{"formula": "H interstitial in amorphous In-W-O (In:W = 14:1)", "xc": "HISS", "remark": "a learned potential made the glass; not checked against measurements; single trapped electrons weren't searched, and may be lower in hybrids", "sample-to-sample spread (1σ) in the +1/-1 transition level, with each charge at its most stable site and only the hydride form at charge -1 [eV]": 0.21}
{"formula": "interstitial H in amorphous SnO2", "xc": "HSE", "remark": "a learned potential made the glass; not checked against measurements; the RPA puts such levels lower in energy; some of its traps are shallow in r2SCAN, and may ionise in a larger cell", "standard deviation over samples of the +1/-1 transition level, between each charge's most stable site [eV]": 0.13}